Formula  Case  Functional  Remark  Cation ⟨q_Bader⟩ in cation layer 1 [e]  Cation ⟨q_Bader⟩ in cation layer 2 [e]  Cation ⟨q_Bader⟩ in cation layer 3 [e]  Cation ⟨q_Bader⟩ in cation layer 4 [e]  Cation ⟨q_Bader⟩ in cation layer 5 [e]  Cation ⟨q_Bader⟩ in cation layer 6 [e]
short-circuited Ru(0001)/Hf0.5Zr0.5O2(111)/Ru(0001) capacitor with a polar Pca2_1 film  6 cation planes thick, ordered alloy, at +1% biaxial strain, hcp Ru strained to fit the film, abrupt single-domain model, polarization counted from cubic fluorite, planes counted from the interface that the polarization points away from  r²SCAN+rVV10  not checked against measurements  2.57  2.67  2.68  2.68  2.67  2.52